{"formula": "elementary step SiClN(CH3)2* + * → SiN(CH3)2* + Cl* on TaSi2(10-12) with Si termination", "xc": "RPBE//rev-vdW-DF2", "E_a from the adsorbed reactant [eV]": 0.56}
{"formula": "bond-switch-generated a-SiO2 of normal density", "case": "reaction Si-O + HF → Si-F + H-O of one molecule with one Si-O bond, attack on Si bonded to 4 O, cleaving one typical 1.63 Å bond to O that bridges 2 Si at 130°", "xc": "PBE0-D3(BJ) on r2SCAN+rVV10 geometries", "remark": "barely checked against measurements; the glass is a bond-switching model; probably about 0.2 eV too low, to judge by coupled cluster on molecules", "E_TS (vs. free gas + empty glass) [eV]": 1.18, "E_a (from the molecule's lowest state next to the bond) [eV]": 1.57}
{"formula": "amorphous InZnO_x (In/Zn = 1/5)", "case": "O atom (bonded to 4 Zn at 1.93 to 2.01 Å), pristine structure from quench run 1", "xc": "LAK on r2SCAN geometries", "remark": "such values missed their lab check; a learned potential made the glass", "electric quadrupole coupling constant C_Q of the O-17 nucleus [MHz]": -1.52}
{"formula": "gaseous W(CO)4(PH3)", "case": "name: tetracarbonyl(phosphine)tungsten", "xc": "ωB97M-V//ωB97X-D3(BJ)", "change in cation energy upon geometry optimization from the neutral structure [eV]": -0.23, "negative-ion energy change on relaxing from the neutral's geometry [eV]": -0.17}
{"formula": "zinc-blende SiGe", "sg": "F-43m", "case": "Mn on Si's site, an ordered alloy, net spin 3 μB at charge 0 and 4 μB at charge -1", "xc": "HISS", "remark": "may be a broken-symmetry spin state; the carrier changes its orbital on the way; from an extrapolated curve; such barriers missed their lab check, and real ones can be far lower", "electron capture barrier E_b (classical, CCD, initial charge state q = 0) [eV]": 2.02, "classical barrier to hole trapping by the defect in charge state -1, from configuration-coordinate curves [eV]": 0.69}
{"formula": "amorphous GaZnO_x (Ga/Zn = 1/1)", "case": "Zn atom (bonded to 4 O; 3.77 Å from the defect) at interstitial H (charge -1; as H on metal; nearest metals Zn at 1.6 Å, Zn at 1.9 Å, Ga at 2.2 Å, Ga at 3.0 Å and Ga at 3.1 Å)", "xc": "LAK on r2SCAN geometries", "remark": "such values missed their lab check; a learned potential made the glass; usually not the lowest form at this charge", "nuclear quadrupole coupling constant C_Q of ⁶⁷Zn [MHz]": -23.9}
{"formula": "4H-SiC", "sg": "P63mc", "case": "interstitial Pt, net spin 1 μB at charge -1 and 0 μB at charge -2", "xc": "HISS", "remark": "such values missed their lab check", "E_opt (vertical), electron photoionization to the conduction band from charge -2 [eV]": 0.89, "vertical photoluminescence energy for hole capture at charge -2 [eV]": 2.79}
{"formula": "the reaction CHCHCHCC* → CHCHCH* + C2* on Si-terminated CoSi2(111)", "xc": "RPBE//rev-vdW-DF2", "E_a from the adsorbed reactant [eV]": 1.24}
{"formula": "tetragonal Y2BiO2", "sg": "#139", "case": "at the r2SCAN equilibrium geometry", "xc": "r2SCAN + SOC + Boltzmann transport with a constant mean free path", "remark": "not checked against measurements", "relative resistivity change in a transverse magnetic field (orbital effect, averaged over three axes, B times mean free path of 100 T nm) [%]": 0.39, "relative resistivity change in a transverse magnetic field (orbital effect, averaged over three axes, B times mean free path of 1000 T nm) [%]": 21, "orbital contribution to the longitudinal magnetoresistance at Bλ = 100 T nm, averaged over x, y and z [%]": 0.075, "orbital contribution to the longitudinal magnetoresistance at Bλ = 1000 T nm, averaged over x, y and z [%]": 2.1}
{"formula": "In-Ga-Zn oxide (amorphous, 2:3:1 metal atomic ratio)", "case": "Zn atom (bonded to 5 O; 3.02 Å from the defect) at an O vacancy holding one H (charge +1; as H on metal; the missing O was bonded to 1 In, 2 Ga and 1 Zn; nearest metals Ga at 2.0 Å, Ga at 2.2 Å, Zn at 2.2 Å, In at 2.6 Å and Ga at 2.9 Å)", "xc": "r²SCAN", "remark": "not checked against measurements; a learned potential made the glass; includes a lasting rearrangement of the glass; without the cell's charged background, about 0.2 eV higher per unit of positive charge; with the core hole its sign may differ", "initial-state zinc 1s core-electron binding energy minus its mean value in the film without defects [eV]": 0.49, "change in the atom's initial-state Zn 1s binding energy on introducing the defect [eV]": -0.10}
{"formula": "wurtzite AlN with 4.17% Zn and 2.08% V on the cation sublattice", "case": "zero stress, single Al45Zn2VN48 SQS, homogeneous polarization switching via the nonpolar h-BN-like phase", "xc": "LDA", "remark": "not checked against measurements", "switching barrier E_b [meV per formula unit]": 181.1, "energy offset of the reversed-polarization state from the starting state, without dopant migration [meV per formula unit]": 1.3, "spontaneous polarization P_s (half the switched charge along c) [μC/cm²]": 135.4}
{"formula": "3-atom rhodium nucleus on the surface of monolayer MoTe2", "case": "most stable cluster geometry obtained, surface reaction not included", "xc": "r2SCAN+rVV10", "remark": "this method missed its lab check; rests on an intact structure that is metastable against reacting with the surface", "energy released per atom when isolated adatoms aggregate into the cluster (positive if exothermic) [eV]": 0.38, "ΔE per atom relative to bulk metal [eV]": 2.34, "binding energy per atom relative to free atoms (positive = bound) [eV]": 3.45}
{"formula": "gaseous RhCl3", "case": "10 Pa diluted in 100 Pa N2", "xc": "r2SCAN-D4//PBE0-D3(BJ)", "remark": "not checked against measurements; a ground state's spin is unsure", "lg of the equilibrium fraction of formula units occurring as monomers at 100 °C": -5.6, "lg of the equilibrium fraction of formula units occurring as monomers at 200 °C": -3.0, "lg of the equilibrium fraction of formula units occurring as monomers at 300 °C": -1.3, "lg of the equilibrium fraction of formula units occurring as monomers at 400 °C": -0.3}
{"formula": "CH3CHCH* → CH3CCH* + H* on the N-terminated ε-TaN(10-11) surface", "xc": "harmonic transition-state theory on r2SCAN+rVV10//rev-vdW-DF2", "remark": "the same calculation in rev-vdW-DF2 missed its lab check on barriers", "log10 of the forward rate coefficient in s⁻¹ at 200 °C": 8.4, "log10 of the forward rate coefficient in s⁻¹ at 300 °C": 9.3, "log10 of the forward rate coefficient in s⁻¹ at 400 °C": 10.0, "log10 of the site-normalized backward rate constant in s⁻¹ at unit coverages, 300 °C": 1.2}
{"formula": "amorphous In-Ga-Zn oxide (In:Ga:Zn = 10:1:1)", "case": "In atom (with a share of the trapped electrons; neighbours O at 2.20, 2.20, 2.25 and 2.31 Å; nearest metal In at 2.99 Å; 1.68 Å from the defect) at an O vacancy (charge 0; the missing O was bonded to 3 In; nearest metals In at 1.7 Å, In at 2.1 Å, In at 2.1 Å, In at 3.1 Å and In at 3.6 Å)", "xc": "LAK ΔSCF on r2SCAN geometries", "remark": "not checked against measurements; a learned potential made the glass", "XPS chemical shift ΔE_b of the In 3d level relative to its mean in the defect-free film [eV]": -0.11}
{"formula": "gas-phase ion-pair formation e⁻ + i-C3F7I → i-C3F7⁺ + I⁻ + e⁻", "case": "parent molecule: heptafluoro-2-iodopropane", "xc": "r2SCAN-D4//ωB97X-D3(BJ)", "remark": "not checked against measurements", "reaction threshold energy from thermochemistry at 0 K [eV]": 9.00}
{"formula": "gas-phase abstraction from Si(CH3)4 by OH to form Si(CH2)(CH3)3 and H2O", "xc": "PW6B95-D3(BJ)//ωB97X-D3(BJ)", "enthalpy of reaction at 298 K [kJ/mol]": -64.5}
{"formula": "InAs", "case": "magnesium interstitial (Mg_i), growth conditions chosen to minimise the dopant's formation energy, Mg chemical potential -0.82 eV referenced to the element", "xc": "r2SCAN+rVV10 with HSE06 band edges + a hydrogenic model with r2SCAN's band mass", "remark": "a lower state may be missing; not checked against measurements", "energy of formation for net charge +1 with the electron chemical potential at the VBM [eV]": 0.30, "energy of formation for net charge 0 with the electron chemical potential at the VBM [eV]": 0.73}
{"formula": "La,Ge-codoped polar orthorhombic (Pca2_1) Hf0.5Zr0.5O2 with La on 12.5% and Ge on 6.25% of the cation sites and compensating vacancies on 3.12% of the O sites", "case": "zero external stress, random alloy modelled by one Hf13Zr13La4Ge2O62 SQS", "xc": "LDA", "remark": "not checked against measurements", "lattice parameter a [Å]": 5.212, "cell length b [Å]": 5.088, "unit-cell parameter c [Å]": 5.101}
{"formula": "gas-phase reaction SbF3 → SbF2 + F", "xc": "a collision-limit estimate on PBE0-D3(BJ)", "remark": "not checked against measurements", "upper-limit estimate of log10(k_∞ / s⁻¹) at T = 200 °C": -34.7, "upper-limit estimate of log10(k_∞ / s⁻¹) at T = 300 °C": -25.7, "upper-limit estimate of log10(k_∞ / s⁻¹) at T = 400 °C": -19.3}
{"formula": "Cu2Al3", "sg": "P-3m1", "case": "interstitial Cu", "xc": "PBEsol + transition-state theory with r2SCAN vibrations", "remark": "the same calculation in r2SCAN missed its lab check on diffusion in compounds", "lg D of the defect itself, ⊥ c, 300 °C, D in cm² s⁻¹": -11.5}
{"formula": "gas-phase reaction ZnI → Zn + I", "xc": "a collision-limit estimate on ωB97M(2)//PBE0-D3(BJ)", "remark": "not checked against measurements", "upper-limit estimate of log10(k_∞ / s⁻¹) at T = 200 °C": 2.1, "upper-limit estimate of log10(k_∞ / s⁻¹) at T = 300 °C": 4.2, "upper-limit estimate of log10(k_∞ / s⁻¹) at T = 400 °C": 5.6}
{"formula": "β-Ga2O3", "sg": "#12", "case": "tellurium on the oxygen site (Te_O), O site type: 3 × Ga at mean 1.91 Å, spin polarization 1 μB at q = +3 and 0 μB at q = +2", "xc": "DD-r2SCAN", "remark": "one charge is never the lowest (negative U)", "trap level E_t − E_v (+3/+2) [eV]": 2.12, "trap depth E_c − E_t (+3/+2) [eV]": 3.43}
{"formula": "the aqueous cleavage of the Si-Si bond of Si(SiH3)(OH)2-SiH3 (a cluster model of silicon) by OH⁻ with N(CH3)4⁺", "case": "3 further explicit waters, etchant at 1 mol/L, its parts already together, associative path", "xc": "B3LYP-D4/C-PCM", "remark": "this method missed its lab check", "Gibbs free energy increase at 25 °C between the two points that define the ωB97M-V barrier [kJ/mol]": 70.4}